Computed values

Compound; Space group; System; Method; Remark; Net moment [μB per atom]
Ba2CoZnSe6; Fm-3m; -; DFT (PBEsol); -; 0.15
CuCo5; Cmmm; -; r2SCAN meta-GGA; -; 1.54
SrAcFeO₄; I4mm, tetragonal; FM configuration; DFT (PBEsol); -; 0.50
MoTlOCl₄; C2, monoclinic; +3% strain along the [001] axis, no transverse cell relaxation; r²SCAN50; -; 0.14
LiFeO₃; R3̄, rhombohedral; -; HSE06 hybrid DFT; -; 0.00
Ti₅Co₄Al; P4/mmm, tetragonal; (110)-plane biaxial strain: -1%; WC; doubtful; 0.22
Mn₃Al₄; Immm, orthorhombic; -; DFT (PBEsol); -; 0.94
TiWMoCo; Imm2, orthorhombic; -; DFT (PBEsol); -; 0.24